Simulation summary

We ran rev-vdW-DF2 on rhombohedral TiSTe (R-3m, No. 166) (remark: doubtful: it includes the strain energy of another functional's geometry) and found that its formation energy is -1.10 eV/atom.
When tetragonal Cu2CdI4 (P-42m, No. 111) is calculated with hybrid DFT (HSE06), the formation energy is -0.60 eV/atom.
We ran r²SCAN+D3(BJ) on rhombohedral YScN2 (R3m, No. 160) (remark: doubtful: it includes the strain energy of another functional's geometry) and found that its formation energy is -2.10 eV/atom.
When BaSrBiAsO6 (R3) is calculated with SCAN (remark: doubtful: it includes the strain energy of another functional's geometry), the formation energy is -2.16 eV/atom.
When monoclinic Sr2ZnIn3 (Cm, No. 8) is calculated with OFR2 (remark: doubtful: it includes the strain energy of another functional's geometry), the formation energy is -0.49 eV/atom.
When monoclinic LaAuSO2 (P21, No. 4) is calculated with DFT (r2SCAN), the formation energy is -1.61 eV/atom.
When orthorhombic CsKAgF5 (Pmmm, No. 47) is calculated with DFT (PBEsol), the formation energy is -1.96 eV/atom.
When VW3CN3 (Amm2) is calculated with DFT (PBEsol), the formation energy is -0.57 eV/atom.
We ran OFR2 on LaSr4 (R-3m) and found that its formation energy is 0.12 eV/atom.
When tetragonal BaLiN (I4mm, No. 107) is calculated with DFT (PBEsol), the formation energy is 0.00 eV/atom.
When tetragonal MgTaRu2 (P4/mmm, No. 123) is calculated with RPA@PBEsol (remark: doubtful: it includes the strain energy of another functional's geometry), the formation energy is -0.34 eV/atom.
We ran DFT (PBEsol) on hexagonal Zr3RhGa5 (P-62m, No. 189) and found that its formation energy is -0.73 eV/atom.
We ran hybrid DFT (HSE06) on orthorhombic MoAl2 (Cmmm, No. 65) and found that its formation energy is -0.20 eV/atom.
When monoclinic Mg4InGaSb2N8 (Pm, No. 6) is calculated with DFT (PBEsol) (remark: doubtful: two programs disagree under PBEsol), the formation energy is -0.41 eV/atom.
We ran DFT (r2SCAN) on orthorhombic ordered TaGe0.25Sn0.75 (Cmmm, No. 65) and found that its formation energy is 0.26 eV/atom.
We ran PET-OMat-S (machine-learned potential) on orthorhombic TiMo2 (Cmmm, No. 65) and found that its formation energy is -0.08 eV/atom.
When tetragonal Hf2TiNbGe2 (P-4m2, No. 115) is calculated with DFT (r2SCAN), the formation energy is -0.73 eV/atom.
We ran hybrid DFT (HSE06) on Ru3WO8 (Immm) and found that its formation energy is -1.32 eV/atom.
When tetragonal Li2BaBiP (I4mm, No. 107) is calculated with DFT (r2SCAN), the formation energy is -0.85 eV/atom.
When orthorhombic InBPAs (Pmm2, No. 25) is calculated with hybrid DFT (HSE06) (remark: doubtful: it includes the strain energy of another functional's geometry), the formation energy is 0.07 eV/atom.
When monoclinic Rb2ThAu2Te4 (C2/m, No. 12) is calculated with DFT (PBEsol), the formation energy is -0.84 eV/atom.
We ran r²SCAN+rVV10 on cubic ordered Ba0.75Sr0.25O (Pm-3m, No. 221) and found that its formation energy is -2.89 eV/atom.
We ran DFT (r2SCAN) on orthorhombic Cr2InB2 (Cmmm, No. 65) and found that its formation energy is -0.06 eV/atom.
When tetragonal TaNbIr4Al6 (I4/mmm, No. 139) is calculated with DFT (r2SCAN), the formation energy is -0.81 eV/atom.
We ran DFT (LDA) on Si2GeC (Cm) and found that its formation energy is 0.69 eV/atom.
When rhombohedral GaB4As3Sb2 (R3m, No. 160) is calculated with rVV10 (remark: doubtful: it includes the strain energy of another functional's geometry), the formation energy is 0.25 eV/atom.
We ran OFR2 on tetragonal ZrVGa (P4/nmm, No. 129) and found that its formation energy is -0.42 eV/atom.
When Al2Te5 (Cmc21) is calculated with r²SCAN+rVV10, the formation energy is -0.38 eV/atom.
We ran hybrid DFT (HSE06) on trigonal GaB2N2Sb (P3m1, No. 156) (remark: doubtful: it includes the strain energy of another functional's geometry) and found that its formation energy is 0.18 eV/atom.
We ran DFT (PBEsol) on cubic TaRhPtCu (F-43m, No. 216) and found that its formation energy is -0.40 eV/atom.
When Sn3Si2 (I41/amd) is calculated with AM05 (remark: doubtful: it includes the strain energy of another functional's geometry), the formation energy is 0.15 eV/atom.
We ran rVV10 on monoclinic MgWO4 (C2/c, No. 15) and found that its formation energy is -2.58 eV/atom. In experiments on MgWO4 (P2/c), the formation enthalpy is -345.2 kcal/mol (298 K).